Compound, Symmetry, System, Theory, Remark, Result
beta-Ga2O3, C2/m, "Zr on Ga's site, octahedral Ga site, charge +1", DFT-HSE06, -, on-site force constant of Zr along the softest direction 19.3 eV/Å²; on-site force constant of Zr along the intermediate principal axis 25.1 eV/Å²; on-site force constant of Zr along the stiffest direction 29.3 eV/Å²
Si-I, -, "S–C complex (S_Si–C_i), charge +1, spin 1/2, about Cs symmetry, nucleus: C with 1 S at 1.74 Å and 2 Si at 1.89 Å, part of the defect and with the most spin", DD-PBE0 on HSE06 geometries, -, isotropic ¹³C hyperfine coupling constant 39.3 MHz; ¹³C anisotropic hyperfine parameter b (A∥ = a + 2b) 33.9 MHz; spin density integrated over the atom's Voronoi cell 0.360 electrons
cleavage of the Si-N bond in SiF3-N(SiH3)2 (Si3N4 cluster model) by aqueous HF in the presence of HCl, -, "associative mechanism, 3 additional explicit waters, preformed etchant complex at 1 mol/L", ωB97M-V/SMD//B3LYP-D4, this method missed its lab check; the change with temperature is unreliable; ωB97M-V's Si-N barriers are far below those from measured etch rates, Gibbs free energy barrier at 80 °C (largest rise from the reactants or any preceding minimum) 50.7 kJ/mol; base-10 logarithm of the per-bond Eyring rate in s⁻¹ at 80 °C and a pre-associated etchant concentration of 1 mol L⁻¹ 5.4
HfO2 (hafnium oxide), -, "O PKA, monoclinic baddeleyite structure, axes a < b < c, β = 99°, bonded to 4 Hf, 192-atom cell at 0 K, kicked about 3° off the line of one of its bonds, towards that neighbour, 3° from pointing at a bonded neighbour, 53° from the c axis, on a line that passes 0.1 Å from the Hf atom 2.1 Å ahead, one trajectory after a recoil of 35.7 eV", r2SCAN molecular dynamics, the pseudopotentials are a few % off in the closest collision, potential energy increase ΔU with respect to the ideal lattice after 312.71 fs 14.91 eV; potential energy increase ΔU with respect to the ideal lattice after 470.2 fs 12.35 eV